DFT results

Crystal & Space group & System & Theory & Remark & Result \\
\hline
tetragonal Zn$_{2}$AuGaO$_{4}$ & No. 121 & - & HSE06 & - & calculated band-gap energy 0.59 eV \\
(C6H13N2)(H2AsO4)·H2O & P-1 & - & G₀W₀@r2SCAN & - & calculated difference between the direct and fundamental G0W0 band gaps without excitonic effects 0.04 eV \\
hexagonal Y$_{4}$SiN$_{3}$ & No. 194 & (20-23)-oriented surface & r2SCAN & - & surface energy 1.49 J/m^2 \\
Bi4MgTe7 & P-3m1 & - & HSE06 & - & calculated lowest direct bandgap 0.98 eV; calculated energy gap including spin-orbit interaction 0.07 eV \\
orthorhombic SrAg$_{6}$O$_{4}$ & No. 52 & (101)-oriented surface & r2SCAN & - & surface energy 0.74 J/m^2 \\
hexagonal CeAgCd & No. 194 & - & r2SCAN & - & total magnetic moment per atom 0.00 μB/atom \\
triclinic Ag$_{16}$Ge$_{7}$O$_{20}$(PO$_{4}$) & No. 1 & (01-1)-oriented surface & r2SCAN & - & surface energy 0.65 J/m^2 \\
cubic ordered W$_{0.5}$Mo$_{0.5}$ & No. 227 & B$_{i}$ & MS2 & sensitive to the k-mesh & binding energy (BE) of one additional B atom -2.20 eV \\
monoclinic Sc$_{2}$Ti$_{2}$O$_{7}$ & No. 12 & - & HSE06 & - & calculated lowest direct bandgap 3.81 eV \\
hexagonal DyCuPb & No. 186 & - & PBEsol & - & rigidity modulus 52 GPa; Young's modulus (Y) 129 GPa \\
rhombohedral Sc$_{2}$InS & No. 166 & - & r2SCAN+rVV10 & - & rigidity modulus 48 GPa; Young's modulus (Y) 120 GPa \\
orthorhombic CuAlSnS$_{4}$ & No. 74 & - & r2SCAN+rVV10 & - & E$_{f}$ -0.80 eV per atom \\